* CoNSr [#131]: r2SCAN meta-GGA perceptual lightness L* 72, a* coordinate in CIELAB color space -5, CIE b* 4, chroma C* 6
* SrLaAgSi3 [Fmmm]: r2SCAN meta-GGA spectral position of the reflectivity minimum 660 nm, R_min at the reflectivity dip 37 %
* C9H6FNO2 [#14]: r2SCAN+rVV10 shifted to the HSE06 gap index of refraction at 589 nm along a principal axis tilted 21° from a 1.70, real part of the refractive index for E ∥ b at 589 nm 1.86, principal refractive index at 589 nm (axis inclined 30° to c) 2.10
* AlGaSrTe4 [#125]: r2SCAN+rVV10 electron band mass 0.27 m₀